Computed values

Q: What does r2SCAN meta-GGA give for K on Ti's site in Ti2CN (space group I41/amd) (an ordered alloy)?
A: The net Bader charge of potassium is 0.57 e, the μ(K) is 0 μB, the V_rel is 11.1 Å3, the shortest K-N interatomic distance is 2.29 Å and the shortest K-C interatomic distance is 2.32 Å.

Task: estimate the r2SCAN meta-GGA result for K diffusion by exchange with a vacancy in MoSi₂ (molybdenum silicide) (space group I4/mmm, tetragonal) (Si-site substitutional–vacancy pair, vacancy also on the Si site).
Answer: Bader charge on K at the saddle point 0.44 e, local magnetic moment on K in the transition state 0.02 μB, V_rel (saddle point) 11.4 Å3, closest K-Mo contact in the saddle-point configuration 2.45 Å and closest K-Si contact in the saddle-point configuration 2.69 Å